Calculated properties

[r²SCAN+U] VNa₃O₄ [#121], v_O×: ΔM_tot per vacancy = 0.00 μB